zinc-blende gallium arsenide, Ta_i defect, in the growth that favours it most by r2SCAN with HSE06 band edges → defect formation energy ΔH_D,q (q = +4, E_F = E_V) 3.61 eV, defect formation energy ΔH_D,q (q = +3, E_F = E_V) 3.29 eV, defect formation energy ΔH_D,q (q = +2, E_F = E_V) 3.10 eV, defect formation energy ΔH_D,q (q = +1, E_F = E_V) 3.90 eV, defect formation energy ΔH_D,q (q = 0, E_F = E_V) 5.07 eV, defect formation energy ΔH_D,q (q = -1, E_F = E_V) 6.80 eV
monoclinic TiSnO4 [Cm], V_O defect, site 2a at 0.12 0 0.78, in the growth that favours it most by r2SCAN with HSE06 band edges (remark: further charges may be stable) → defect formation energy ΔH_D,q (q = +2, E_F = E_V) -4.00 eV, defect formation energy ΔH_D,q (q = +1, E_F = E_V) -0.81 eV
trigonal SnB2O3F2 [P31m], F_O defect, in the growth that favours it most by r2SCAN+rVV10 with HSE06 band edges (remark: further charges may be stable) → defect formation energy ΔH_D,q (q = +1, E_F = E_V) -1.69 eV, defect formation energy ΔH_D,q (q = 0, E_F = E_V) 2.48 eV, defect formation energy ΔH_D,q (q = -1, E_F = E_V) 7.25 eV
beta-Ga2O3 [C2/m], Cd on Ga's site, site 4i at 0.34 0 0.19, in the growth that favours it most by r2SCAN with HSE06 band edges → defect formation energy ΔH_D,q (q = -1, E_F = E_V) 3.85 eV